{"formula": "low-cristobalite SiO₂(101) surface with 4.9 F per 100 Å²", "case": "etch step (*O)3SiF + CF2(g) → (*O)2SiF-CF2-*O (CF2 inserting into the Si-O back bond), 1.63 nm² cell", "xc": "HSE06-D3(BJ)//r2SCAN+rVV10 with a CCSD(T) cluster correction", "remark": "r2SCAN+rVV10 missed its lab check on barriers", "activation barrier (from the adsorbed state) [eV]": 0.90, "transition-state energy (relative to the separated reactants) [eV]": 0.72, "reverse barrier [eV]": 1.06, "overall barrier (largest rise from any state to a later one) [eV]": 0.90}
{"formula": "otherwise clean Si(001)-2×1, calculated in a cell of four dimers", "case": "reaction H* + H* → H2(g) (recombinative desorption) at neighbouring atoms of two dimers in one row (Si-H and Si-H), 1.18 nm² cell", "xc": "r2SCAN+rVV10", "remark": "this method missed its lab check on barriers; a bare dimer is flat rather than buckled in some state; a state with two lone dangling bonds may have a lower, spin-polarized form; an unconfirmed saddle", "activation barrier [eV]": 2.26, "reverse barrier (from the adsorbed products) [eV]": 0.13}
{"formula": "Si0.5Ge0.5(100)-(2×1), with one H on each dimer atom", "case": "reaction Ge-H* + HfCl4 → Ge-Cl* + HfHCl3, 1.22 nm² cell", "xc": "HSE06-D3(BJ)//r2SCAN+rVV10", "remark": "r2SCAN+rVV10 missed its lab check on barriers; one random arrangement of the alloy", "activation barrier (from the adsorbed state) [eV]": 1.22, "transition-state energy (relative to the separated reactants) [eV]": 0.47}
{"formula": "a-Ta₂O₅ with an OH site density of 4.7 sites/nm²", "case": "reaction C2H3O2* + H2 → AcOH + H* at a full inhibitor layer of acetic acid (bound by AcOH + OH* → C2H3O2* + H2O; 3.9 per nm²), 1.27 nm² cell", "xc": "HSE06-D3(BJ)//r2SCAN+rVV10", "remark": "r2SCAN+rVV10 missed its lab check on layers' densities and losses; one patch of a glass that a learned potential made; the reference surface relaxed to a lower form; the slab has a lower form", "activation barrier (from the adsorbed state) [eV]": 0.83, "transition-state energy (relative to the separated reactants) [eV]": 0.72, "reaction energy (from the separated reactants to the adsorbed products) [eV]": 0.69, "reaction energy (from the separated reactants to the separated products) [eV]": 1.74, "desorption energy of the gaseous product [eV]": 1.05}
{"formula": "a-HfO₂ with an OH site density of 6.7 sites/nm²", "case": "reaction C4H9S* + H2O → BuSH + OH* at a full inhibitor layer of butanethiol (bound by BuSH + OH* → C4H9S* + H2O; 3.3 per nm²), 1.19 nm² cell", "xc": "ωB97M-V//r2SCAN+rVV10", "remark": "r2SCAN+rVV10 missed its lab check on layers' densities and losses; from a constrained structure, not a true saddle; one patch of a glass that a learned potential made", "activation barrier (from the adsorbed state) [eV]": 0.93, "transition-state energy (relative to the separated reactants) [eV]": 0.24}
{"formula": "clean Ge(001)-(2×1)", "case": "reaction 2 As (top layer) → As2(g) + a dimer vacancy (desorption of a group V dimer) at the two atoms of one dimer (bare As and bare As), 2.56 nm² cell", "xc": "r2SCAN+rVV10", "remark": "not checked against measurements; no saddle was found", "activation barrier [eV]": 4.69}
{"formula": "amorphous Al2O3 with 7.2 OH per nm²", "case": "reaction GaCl3 → GaCl2* + Cl*, 1.11 nm² cell", "xc": "rev-vdW-DF2//r2SCAN+rVV10", "remark": "r2SCAN+rVV10 missed its lab check on barriers; a higher saddle may lie on the way; includes a surface proton's move; one patch of a glass that a learned potential made; other bonds change too; the slab has a lower form", "activation barrier (from the adsorbed state) [eV]": 0.40}
{"formula": "a-Si₃N₄ substrate with 4.3 NH₂ and 4.3 NH per nm² after the Mo(cht)(CO)₃ precursor has reacted to give surface-bound Mo(cht)(CO)₂ and free CO", "case": "reaction Mo(cht)(CO)2* + H2 → MoH(CO)2(cht·H)*, 1.16 nm² cell", "xc": "rev-vdW-DF2//r2SCAN+rVV10", "remark": "not checked against measurements; a lower path may exist; its edge-sharing tetrahedra may be unusually reactive; one patch of a glass that a learned potential made; the slab has a lower form", "activation barrier (from the adsorbed state) [eV]": 1.20, "transition-state energy (relative to the separated reactants) [eV]": 1.12}